Computed values

formula	case	functional	remark	result
amorphous InGaZnO4 (a-InGaZnO4)	In atom (bonded to 6 O; 3.96 Å from the defect) at an O vacancy holding one H (charge -1; as H on metal; the missing O was bonded to 1 In, 1 Ga and 1 Zn; nearest metals Ga at 1.4 Å, In at 1.7 Å, Zn at 2.2 Å, Zn at 3.3 Å and In at 3.5 Å)	r2SCAN	such values missed their lab check, which had only other elements; a learned potential made the glass; metals trap two of the electrons, and in HSE06 such forms are almost never as stable as charge +1	nuclear quadrupole interaction constant C_Q(¹¹⁵In) -146 MHz; asymmetry parameter of the nuclear quadrupole interaction 0.74
amorphous In2O3 (a-In2O3)	In atom (bonded to 5 O at 2.09 to 2.16 Å), sample 4, generated by quenching, no defect introduced	LAK on r²SCAN geometries	such values missed their lab check, which had only other elements; a learned potential made the glass	nuclear quadrupole interaction constant C_Q(¹¹⁵In) 224 MHz
a-In–Ga–Zn–O with cation ratio In:Ga:Zn = 10:1:1	In atom (bonded to 5 O at 2.05 to 2.27 Å), sample 1, generated by quenching, no defect introduced	r²SCAN with semicore states	such values missed their lab check, which had only other elements; a learned potential made the glass; the sign means little, as η is near 1	nuclear quadrupole interaction constant C_Q(¹¹⁵In) -200 MHz
a-In–Ga–Zn–O with cation ratio In:Ga:Zn = 3:2:1	In atom (bonded to 6 O; 3.08 Å from the defect) at interstitial H (charge -1; as H on metal; nearest metals Ga at 1.8 Å, In at 2.0 Å, Zn at 2.4 Å, In at 2.5 Å and Ga at 2.8 Å)	r2SCAN	such values missed their lab check, which had only other elements; a learned potential made the glass; usually not the lowest form at this charge; includes a lasting rearrangement of the glass	nuclear quadrupole interaction constant C_Q(¹¹⁵In) 174 MHz; asymmetry parameter of the nuclear quadrupole interaction 0.23
amorphous In-Ga-Zn oxide (In:Ga:Zn = 1:3:2)	In atom (bonded to 5 O; to 6 O without the defect; 2.69 Å from the defect) at an O vacancy (charge 0; the missing O was bonded to 1 In, 1 Ga and 2 Zn; nearest metals Ga at 1.5 Å, Zn at 1.5 Å, Zn at 2.3 Å, In at 2.7 Å and Ga at 3.4 Å)	HSE06 on r²SCAN geometries	such values missed their lab check, which had only other elements; a learned potential made the glass	nuclear quadrupole interaction constant C_Q(¹¹⁵In) 325 MHz
a-In–Ga–Zn–O with cation ratio In:Ga:Zn = 4:2:3	In atom (neighbours O at 2.09, 2.18, 2.22, 2.27 and 2.43 Å; H at 1.80 Å; nearest metal In at 3.08 Å; 1.8 Å from the defect) at an O vacancy holding two H (charge +2; as one H on metal and a hydroxyl; the missing O was bonded to 3 In; nearest metals In at 2.1 Å, In at 2.5 Å, Zn at 2.8 Å, In at 2.9 Å and Zn at 3.4 Å)	HSE06 on r²SCAN geometries	such values missed their lab check, which had only other elements; a learned potential made the glass	nuclear quadrupole interaction constant C_Q(¹¹⁵In) 361 MHz; asymmetry parameter of the nuclear quadrupole interaction 0.19
a-In–Ga–Zn–O with cation ratio In:Ga:Zn = 5:1:3	In atom (bonded to 6 O at 2.14 to 2.45 Å), sample 4, generated by quenching, no defect introduced	LAK on r²SCAN geometries	such values missed their lab check, which had only other elements; a learned potential made the glass	nuclear quadrupole interaction constant C_Q(¹¹⁵In) -85 MHz
a-In–Ga–Zn–O with cation ratio In:Ga:Zn = 2:1:1	In atom (bonded to 5 O; to 6 O without the defect; 2.19 Å from the defect) at an O vacancy (charge 0; the missing O was bonded to 3 In and 1 Zn; nearest metals Zn at 1.8 Å, In at 1.9 Å, In at 2.1 Å, In at 2.2 Å and In at 3.6 Å)	LAK on r²SCAN geometries	such values missed their lab check, which had only other elements; a learned potential made the glass; includes a lasting rearrangement of the glass	nuclear quadrupole interaction constant C_Q(¹¹⁵In) 158 MHz
amorphous In-Ga-O with In:Ga = 1:1	In atom (bonded to 6 O; 2.75 Å from the defect) at an O vacancy (charge 0; the missing O was bonded to 3 In and 1 Ga; nearest metals Ga at 1.7 Å, In at 2.0 Å, In at 2.5 Å, In at 2.7 Å and In at 3.2 Å)	HSE06 on r²SCAN geometries	such values missed their lab check, which had only other elements; a learned potential made the glass; it may ionize in a larger cell	nuclear quadrupole interaction constant C_Q(¹¹⁵In) -201 MHz
a-In–Ga–Zn–O with cation ratio In:Ga:Zn = 4:1:1	In atom (with a share of the trapped electrons; neighbours O at 2.15, 2.15, 2.22 and 2.30 Å; nearest metal In at 2.98 Å; 1.91 Å from the defect) at an O vacancy (charge 0; the missing O was bonded to 4 In; nearest metals In at 1.7 Å, In at 1.9 Å, In at 2.4 Å, In at 2.7 Å and In at 3.5 Å)	r2SCAN	such values missed their lab check, which had only other elements; a learned potential made the glass	nuclear quadrupole interaction constant C_Q(¹¹⁵In) 295 MHz; asymmetry parameter of the nuclear quadrupole interaction 0.49
amorphous In-Zn-O with In:Zn = 1:1	In atom (bonded to 4 O and 1 H; to 5 O without the defect; 2.16 Å from the defect) at an O vacancy holding two H (charge +2; as one H on metal and a hydroxyl; the missing O was bonded to 4 In; nearest metals In at 1.9 Å, In at 2.2 Å, In at 2.3 Å, In at 2.3 Å and Zn at 3.5 Å)	HSE06 on r²SCAN geometries	such values missed their lab check, which had only other elements; a learned potential made the glass	nuclear quadrupole interaction constant C_Q(¹¹⁵In) -251 MHz
a-In–Ga–Zn–O with cation ratio In:Ga:Zn = 3:1:2	In atom (bonded to 5 O at 2.08 to 2.19 Å), sample 6, generated by quenching, no defect introduced	r2SCAN	such values missed their lab check, which had only other elements; a learned potential made the glass	nuclear quadrupole interaction constant C_Q(¹¹⁵In) 127 MHz; asymmetry parameter of the nuclear quadrupole interaction 0.55